Y2CoNi3P4 (space group P-4m2); r2SCAN; incompressibility 153 GPa
CaAg6Ge2 (space group P4/mmm); r2SCAN; incompressibility 82 GPa
tetragonal RuLa5Se4 (space group #87); r²SCAN+rVV10; incompressibility 63 GPa
trigonal Y2SrS3 (space group #164); r2SCAN; incompressibility 80 GPa
monoclinic C13H14O5 (space group #4); r²SCAN+rVV10; incompressibility 15 GPa
tetragonal Sn2AgLi2 (space group #141); r2SCAN; incompressibility 48 GPa
monoclinic MgCuO2 (space group #11); r2SCAN; incompressibility 121 GPa
Pd8Al2Sn (space group C2/m); r2SCAN; incompressibility 160 GPa
trigonal IrRuMgO6 (space group #163); r2SCAN; incompressibility 221 GPa
Hf3Zr3MnSb2 (space group P-62m); r2SCAN; incompressibility 115 GPa
cubic Cr4AlAgTe8 (space group #216); r²SCAN+rVV10; incompressibility 59 GPa
monoclinic SnAlLa2 (space group #11); r2SCAN; incompressibility 55 GPa
monoclinic AlAu4Ti (space group #12); r2SCAN; incompressibility 159 GPa
orthorhombic Ga3ScY (space group #63); r2SCAN; incompressibility 82 GPa
cubic Ga4Co4Ca3 (space group #217); r2SCAN; incompressibility 75 GPa
orthorhombic CoGe2 (space group #64); r2SCAN; incompressibility 145 GPa